Formula, System, Method, Remark, Electronic reaction energy [eV], Reaction free energy with each gas at 1 bar (200 °C) [eV], Reaction free energy with each gas at 1 bar (300 °C) [eV], Reaction free energy with each gas at 1 bar (400 °C) [eV]
reaction Ni(Me-amd)2(g) + 2/5 (CH3)3CNH2(g) → Ni(s) + 16/5 CH3NHCHCH2(g) + 3/5 N2(g), "Me-amd: N,N'-dimethylacetamidinate", r2SCAN+rVV10//rev-vdW-DF2, "this method missed its lab check, putting depositions too far uphill", 1.30, -0.58, -0.95, -1.32
reaction Ru(acac)2(CO)2(g) + 11 CH3CH2OH(g) → Ru(s) + 11 CH3CHO(g) + 6 C2H4(g) + 6 H2O(g), acac: acetylacetonate, rev-vdW-DF2, "this method missed its lab check, putting depositions too far uphill", 9.41, -0.54, -2.30, -4.06